Calculated properties

At the r²SCAN+rVV10 level, C12H6Br4O4S (space group C2/c, #15) shows a field gradient Vzz (S) of -1.08 ×10²¹ V/m², a field gradient's asymmetry (S) of 0.10, a quadrupole coupling size (S) of 1.81 MHz and a highest NQR line (S) of 0.905 MHz.